{"formula": "AgCeI4", "sg": "P2/m", "xc": "r2SCAN+rVV10", "calculated E_g [eV]": 1.1}
{"formula": "PaOBr", "sg": "P2/m", "xc": "r2SCAN+rVV10", "in-plane effective electron mass m*_e,∥ [mₑ]": 2.4, "m_e* (DOS) [mₑ]": 6.4, "effective DOS N_c (T = 300 K) [per cm³]": 4.1e+20, "ΔE to next CB (same spin) [eV]": 0.02, "hole mass [mₑ]": 13, "in-plane hole effective mass [mₑ]": 9.0}
{"formula": "cubic PbSe(100)/orthorhombic CaSO4(010) heterojunction", "xc": "r2SCAN+rVV10 with HSE06 band edges", "remark": "this method missed its lab check", "conduction band offset of PbSe with respect to CaSO4 [eV]": -4.06}
{"formula": "film of cubic Cu(100) on tetragonal NbAs(001)", "xc": "r2SCAN+rVV10", "remark": "the work of separation and contact potential missed their lab checks", "work of separation [J m⁻²]": 2.51, "shortest interatomic distance across the interface [Å]": 2.47, "contact potential difference (CPD) [eV]": 0.21}
{"formula": "Be2KB3O7", "sg": "C2/c", "case": "at 600 K", "xc": "r2SCAN meta-GGA", "median group velocity of heat-carrying phonons along the direction of highest thermal conductivity [km/s]": 2.4, "median heat-carrier lifetime in the most thermally conductive direction [ps]": 1.2}
{"formula": "Pt5Fe4", "sg": "I4/mmm", "xc": "r2SCAN+SOC", "Fe orbital magnetic moment (spin quantization axis along c) [μB]": 0.074, "orbital moment μ_L of Fe for spins parallel to the a axis [μB]": 0.075}
{"formula": "Al9Fe2Ba", "sg": "P6/mmm", "xc": "r2SCAN meta-GGA", "remark": "With all its spins parallel, the crystal lies 29 meV per spin above this order in r2SCAN, which is far less than in the model. So its spins don't follow the model, and none of these values can be relied on", "T_N [K]": 481, "mean-field ordering temperature [K]": 555, "Weiss constant θ [K]": 99}
{"formula": "SrN (strontium mononitride)", "sg": "C2/m", "case": "at 300 K", "xc": "r2SCAN meta-GGA", "median heat-carrier lifetime in the most thermally conductive direction [ps]": 6.3}